First-principles data

| Crystal | Case | Method | Remark | Monolayer thickness (top atom of the uncoated surface to top atom of the molecules, excluding H) [angstrom] |
|---|---|---|---|---|
| bare Mo(110) | ordered monolayer of the amine C10H6F17N (R-NH2 → RNH2*, R = 1H,1H,2H,2H-perfluorodecyl), 2.38 molecules per nm², 1 per cell | rev-vdW-DF2 | this kind of calculation missed its lab check | 10.5 |
| bare TiN(100) | ordered monolayer of the carboxylic acid C9H18O2 (R-COOH → RCOO* + ½ H2, R = octyl), 4.48 molecules per nm², 2 per cell | rev-vdW-DF2 | this kind of calculation missed its lab check | 10.9 |
| unmodified ruthenium (0001) | ordered monolayer of the thiol C11H24S (R-SH → RS* + ½ H2, R = undecyl), 3.97 molecules per nm², 1 per cell | rev-vdW-DF2 | this kind of calculation missed its lab check | 12.1 |
| unmodified copper (100) | ordered monolayer of the carboxylic acid C5H10O2 (R-COOH → RCOO* + ½ H2, R = butyl), 4.51 molecules per nm², 2 per cell | rev-vdW-DF2 | this kind of calculation missed its lab check | 6.3 |
| β-Si$_{3}$N$_{4}$(0001) terminated with 6.0 OH nm⁻² and 6.0 NH nm⁻² | ordered monolayer of the aminosilane C16H37NSi (O-H* + R-SiMe2(NMe2) → O-SiMe2R* + HNMe2, R = dodecyl), 2 molecules per nm², 1 per cell | rev-vdW-DF2 | this kind of calculation missed its lab check | 7.9 |
| unmodified tantalum (110) | ordered monolayer of the phosphonic acid C4H11O3P (R-PO(OH)2 → RPO3H* + ½ H2, R = butyl), 5.21 molecules per nm², 2 per cell | rev-vdW-DF2 | this kind of calculation missed its lab check; a proton has passed between the heads, so the equation gives their average form | 8.0 |
| bare Cu2O(111) | ordered monolayer of the phosphonic acid C11H26NO3P (R-PO(OH)2 → RPO3H* + H*, R = 11-aminoundecyl, H* on a surface anion), 3.23 molecules per nm², 1 per cell | rev-vdW-DF2 | this kind of calculation missed its lab check; a non-stoichiometric surface may be more stable; includes a rearrangement of the surface | 11.9 |
| bare monoclinic HfO2(-111) | ordered monolayer of the carboxylic acid C13H10O2 (R-COOH → RCOO* + H*, R = biphenyl-4-yl, H* on a surface anion), 4.58 molecules per nm², 2 per cell | rev-vdW-DF2 | this kind of calculation missed its lab check | 10.0 |
| bare (0001) surface of α-Al$_{2}$O$_{3}$ | ordered monolayer of the phosphonic acid C18H39O3P (R-PO(OH)2 → RPO3H* + H*, R = octadecyl, H* on a surface anion), 5.11 molecules per nm², 1 per cell | rev-vdW-DF2 | this kind of calculation missed its lab check; protons moved, so the layer isn't quite the equation's product; includes a rearrangement of the surface | 22.9 |
| unmodified ZrO$_{2}$($\bar{1}$11) in the monoclinic phase | ordered monolayer of the thiol C10H5F17S (R-SH → RS* + H*, R = 1H,1H,2H,2H-perfluorodecyl, H* on a surface anion), 2.25 molecules per nm², 1 per cell | rev-vdW-DF2 | this kind of calculation missed its lab check | 9.3 |
| bare Co(0001) | ordered monolayer of the alkyne C6H10 (R-C≡CH → RCC* + ½ H2, R = butyl), 3.81 molecules per nm², 1 per cell | rev-vdW-DF2 | this kind of calculation missed its lab check | 5.1 |
| bare W(110) | ordered monolayer of the alkyne C8H6 (R-C≡CH → RCC* + ½ H2, R = phenyl), 4.04 molecules per nm², 2 per cell | rev-vdW-DF2 | this kind of calculation missed its lab check | 5.7 |
| unmodified rhodium (111) | ordered monolayer of the thiol C4H10S (R-SH → RS* + ½ H2, R = butyl), 4.02 molecules per nm², 1 per cell | rev-vdW-DF2 | this kind of calculation missed its lab check | 5.4 |
| bare wurtzite ZnO(10-10) | ordered monolayer of the phosphonic acid C18H39O3P (R-PO(OH)2 → RPO3H* + H*, R = octadecyl, H* on a surface anion), 2.98 molecules per nm², 1 per cell | rev-vdW-DF2 | this kind of calculation missed its lab check | 15.1 |
| bare rutile TiO2(110) | ordered monolayer of the thiol C4H10S (R-SH → RS* + H*, R = butyl, H* on a surface anion), 5.23 molecules per nm², 2 per cell | rev-vdW-DF2 | this kind of calculation missed its lab check; sensitive to the slab's thickness; not every molecule is bonded to the surface; protons moved, so the layer isn't quite the equation's product | 6.6 |
| α-quartz SiO2(0001) with 9.7 geminal silanols per nm² | ordered monolayer of the aminosilane C16H34F3NSi (O-H* + R-SiMe2(NMe2) → O-SiMe2R* + HNMe2, R = 12,12,12-trifluorododecyl), 3.25 molecules per nm², 2 per cell | rev-vdW-DF2 | this kind of calculation missed its lab check | 13.1 |
| unmodified gold (111) | ordered monolayer of the phosphonic acid C4H11O3P (R-PO(OH)2 → RPO3H* + ½ H2, R = butyl), 4.58 molecules per nm², 1 per cell | rev-vdW-DF2 | this kind of calculation missed its lab check; without the herringbone reconstruction | 7.3 |
| unmodified silver (111) | ordered monolayer of the thiol C4H10S (R-SH → RS* + ½ H2, R = butyl), 4.63 molecules per nm², 1 per cell | rev-vdW-DF2 | this kind of calculation missed its lab check; without the metal adatoms that real thiolates bind | 5.9 |
| unmodified WO$_{3}$(001) in the monoclinic phase | ordered monolayer of the phosphonic acid C11H25O4P (R-PO(OH)2 → RPO3H* + H*, R = 11-hydroxyundecyl, H* on a surface anion), 1.84 molecules per nm², 1 per cell | rev-vdW-DF2 | this kind of calculation missed its lab check; protons moved, so the layer isn't quite the equation's product | 6.3 |
| unmodified nickel (111) | ordered monolayer of the thiol C4H10S (R-SH → RS* + ½ H2, R = butyl), 3.85 molecules per nm², 1 per cell | rev-vdW-DF2 | this kind of calculation missed its lab check | 4.9 |
| H–Si(100)-2×1 (two H per dimer, one on each Si) | ordered monolayer of the alkyne C10H18 (Si-H* + R-C≡CH → Si-CH=CHR*, R = octyl), 3.38 molecules per nm², 2 per cell | rev-vdW-DF2 | this kind of calculation missed its lab check | 8.7 |